First-principles data

Calculations on the reaction Al-N + HBr → Al-Br + H-N of one molecule with one Al-N bond in non-crystalline AlN (one typical site with d(Al–N) = 1.9 Å, CN(attacked Al) = 4 N, CN(leaving N) = 4 Al, ∠Al–N–Al = 112°, 116° and 121° to this bond) with r²SCAN on r²SCAN+rVV10 geometries (remark: the same calculation in r2SCAN+rVV10 missed its lab check on reaction energies; a learned potential made the glass; other bonds change too; the search is unsure in glasses with a metal; the molecule falls apart with no barrier; the attacked bond doesn't fully break) yield a reaction energy (from the free gas and the empty glass, negative if favourable) of 4.01 eV. Calculations on the reaction Ti(NH2)Cl4* → TiCl4* + NH2* on N/Ti-terminated TiN(100) with RPBE//rev-vdW-DF2 (remark: this method puts whole depositions too far uphill) yield a reaction energy (each species adsorbed separately) of 0.00 eV. Calculations on the elementary step AlH(CH3)2Cl* → AlH(CH3)2* + Cl* at the Al/Rh-terminated (110) surface of RhAl with optB88-vdW//rev-vdW-DF2 (remark: this method puts whole depositions too far uphill; a bond is so stretched that an adsorbate may be little more than its pieces) yield a reaction energy (each species adsorbed separately) of 0.01 eV. Calculations on the reaction [C6H6N]* + Hf(OtBu)4 → OtBu* + [C6H6N]Hf(OtBu)3 (Hf(OtBu)4 = tetrakis(tert-butoxo)hafnium) at a full inhibitor layer of aniline (bound by aniline → C6H6N* + ½ H2; 5.4 per nm²), less one molecule per cell, on clean (111) surface of copper (surface cell area 1.48 nm²) with optB88-vdW//r²SCAN+rVV10 (remark: not checked against measurements; a surface atom is drawn up, over an unknown barrier) yield a reaction energy (from the separated reactants to the adsorbed products) of 0.85 eV and a reaction energy (from the separated reactants to the separated products) of 1.18 eV. Calculations on the formation of Al(CH3CH(CH2)CH3)I* and I* from Al(CH3CH(CH2)CH3)I2* on the Al3Ta(110) surface terminated by aluminum with RPBE//rev-vdW-DF2 (remark: this method puts whole depositions too far uphill) yield a reaction energy (each species adsorbed separately) of 0.02 eV. Calculations on the reaction Mo(CO)3* → Mo(CO)2* + CO* on Mo(111) with rev-vdW-DF2 (remark: this method puts whole depositions too far uphill) yield a reaction energy (each species adsorbed separately) of -0.11 eV. With HSE06-D3(BJ)//r²SCAN+rVV10, we obtain for the reaction [C4H9S]* + Ru(EtCp)2 → EtCp* + [C4H9S]Ru(EtCp) (Ru(EtCp)2 = bis(ethylcyclopentadienyl)ruthenium) at a full inhibitor layer of butanethiol (bound by BuSH + OH* → C4H9S* + H2O; 3.1 per nm²), less one molecule per cell, on amorphous Ta2O5 surface with an OH density of 4.7 nm⁻² (surface cell area 1.27 nm²) (remark: not checked against measurements; one patch of a glass that a learned potential made; the slab has a lower form) a reaction energy (from the separated reactants to the separated products) of 1.49 eV. With RPBE//rev-vdW-DF2, we obtain for O2_ad → 2 O_ad on Ir(111) with a preadsorbed O layer of 5.8 atoms nm⁻² (supercell area of 1.03 nm²) (remark: not checked against measurements) a reaction energy (each species adsorbed separately) of -1.53 eV. Calculations on surface decomposition of SiFI2* to SiI2* + F* on the Si termination of CoSi2(111) with r²SCAN+rVV10//rev-vdW-DF2 (remark: not checked against measurements) yield a reaction energy (each species adsorbed separately) of 0.13 eV. Calculations on the reaction HfCp(OMe)3 → Hf(C5H5)(OMe)2* + OMe* (HfCp(OMe)3 = (cyclopentadienyl)trimethoxohafnium) on amorphous TiO2 surface with an OH density of 4.1 nm⁻² (surface cell area 1.46 nm²) with HSE06-D3(BJ)//r²SCAN+rVV10 (remark: not checked against measurements; one patch of a glass that a learned potential made) yield a reaction energy (from the separated reactants to the adsorbed products) of -1.72 eV. With r²SCAN+rVV10//rev-vdW-DF2, we obtain for BH2Cl(a) → BH2(a) + Cl(a) on the Co(0001) facet (remark: not checked against measurements) a reaction energy (each species adsorbed separately) of -0.27 eV. Calculations on the etch step *ReBr2 + *Br → ReBr3(g) (the Re is an adatom, and takes Br from the terrace) on (0001) surface of rhenium carrying 1.0 Br per nm² on the terrace (1.05 nm² supercell) with RPBE//r²SCAN+rVV10 (remark: not checked against measurements; the initial surface has a lower form; the open-shell product is less sure) yield a reaction energy (to the separated products) of 4.67 eV. With rev-vdW-DF2//r²SCAN+rVV10, we obtain for the reaction Mo(NtBu)2(NMe2)2 → Mo(NtBu)(NMe2)2* + NtBu* (Mo(NtBu)2(NMe2)2 = bis(tert-butylimido)bis(dimethylamido)molybdenum) on bare Ru(0001) (1.57 nm² cell) (remark: not checked against measurements; other bonds change too) a reaction energy (from the separated reactants to the adsorbed products) of -4.68 eV. With optB88-vdW//r²SCAN+rVV10, we obtain for the reaction O-H* + Ru(tmm)(CO)3 → O-Ru(CO)3(tmm·H)* (Ru(tmm)(CO)3 = tricarbonyl(trimethylenemethane)ruthenium) at a full inhibitor layer of acetylacetone (enol) (bound by Hacac + OH* → C5H7O2* + H2O; 3.3 per nm²) on amorphous HfO2 with 6.7 OH per nm² (1.19 nm² cell) (remark: not checked against measurements; a surface atom is drawn up, over an unknown barrier; one patch of a glass that a learned potential made) a reaction energy (from the separated reactants to the adsorbed products) of 1.50 eV. Calculations on the reaction Ge-S + HF → Ge-F + H-S of one molecule with one Ge-S bond in amorphous GeS2 (lowest found in a search over such bonds) with r²SCAN on r²SCAN+rVV10 geometries (remark: the same calculation in r2SCAN+rVV10 missed its lab check on reaction energies; a learned potential made the glass; the attacked bond doesn't fully break) yield a reaction energy (from the free gas and the empty glass, negative if favourable) of -0.71 eV. With rev-vdW-DF2, we obtain for CH3CH2OH(a) → CH3CH2O(a) + H(a) on the Rh(111) facet (remark: not checked against measurements) a reaction energy (each species adsorbed separately) of -0.24 eV. With rev-vdW-DF2, we obtain for the reaction Al(acac)(CH3)* → Al(CH3)* + acac* on Al-terminated RuAl(100) (acac: acetylacetonate) (remark: this method puts whole depositions too far uphill) a reaction energy (each species adsorbed separately) of 1.98 eV. Calculations on the reaction H* + H* → H2(g) (recombinative desorption) at the two atoms of one dimer (Ge-H and Ge-H) on H-terminated Ge(001)-(2×1) under −3.0% biaxial strain (2.41 nm² supercell) with RPBE//r²SCAN+rVV10 (remark: not checked against measurements) yield a reaction energy (to the separated products) of 0.82 eV, a reaction energy (to the adsorbed products, before desorption) of 0.84 eV and a desorption energy of the gaseous product of -0.02 eV. Calculations on the reaction B-C + NH3 → B-NH2 + H-C of one molecule with one B-C bond in Si28B24N54C8H10 model of amorphous SiBCN with 8 at.% hydrogen (lowest among the bonds of this kind examined) with r²SCAN on r²SCAN+rVV10 geometries (remark: the same calculation in r2SCAN+rVV10 missed its lab check on reaction energies; the glass is a bond-switching model; this glass's gap and easiest reactions may be those of defects) yield a reaction energy (from the free gas and the empty glass, negative if favourable) of -1.80 eV. Calculations on the reaction Mo(NMe2)4 → C8H23MoN4* + H* (by C-H scission; Mo(NMe2)4 = tetrakis(dimethylamido)molybdenum) at a full inhibitor layer of acetylacetone (enol) (bound by Hacac → C5H7O2* + ½ H2; 2.7 per nm²) on clean (110) surface of tungsten (surface cell area 1.48 nm²) with rev-vdW-DF2//r²SCAN+rVV10 (remark: not checked against measurements; a product has no bond to the surface, and might desorb) yield a reaction energy (from the separated reactants to the adsorbed products) of 0.01 eV. Calculations on the dissociation of adsorbed SiClI3 into adsorbed SiI3 and adsorbed Cl on the Si-terminated (021) surface of C49-TiSi2 (indexed with a < c < b) with rev-vdW-DF2 (remark: not checked against measurements; the surface itself rearranges; an adsorbate has partly split) yield a reaction energy (each species adsorbed separately) of -1.51 eV. Calculations on the etch step (*N)2Si(OH)2 + H2O(g) → (*N)Si(OH)3 + *NH (H2O breaking the Si-N back bond; once the site has reacted with 1 H2O) on NH2/NH-terminated a-Si3N4 (4.3 NH2 nm⁻², 4.3 NH nm⁻²) (fourfold-coordinated Si, initially 1.63/1.66 Å from its O neighbors and 1.75/1.79 Å from its N neighbors, 1.75 Å bond dissociates, 1.16 nm² simulation cell) with HSE06-D3(BJ)//r²SCAN+rVV10 (remark: not checked against measurements; its edge-sharing tetrahedra may be unusually reactive; one patch of a glass that a learned potential made; one site of one small amorphous model; the surface is metastable, as it has a lower form) yield a reaction energy (from the separated reactants to the product) of 0.11 eV. With ωB97M-V//r²SCAN+rVV10, we obtain for the reaction CH3* + H* → CH4(g) (recombinative desorption) at two bonded surface atoms (Ga-CH3 and N-H) on otherwise uncovered (11-20) surface of GaN (1.14 nm² supercell) (remark: not checked against measurements) a reaction energy (to the separated products) of 0.99 eV, a reaction energy (to the adsorbed products, before desorption) of 0.72 eV and a desorption energy of the gaseous product of 0.26 eV. With RPBE//rev-vdW-DF2, we obtain for hydrogen transfer from adsorbed NH2NH to the N-terminated ε-TaN(10-11) surface to form adsorbed NH2N (remark: not checked against measurements) a reaction energy (each species adsorbed separately) of -0.87 eV.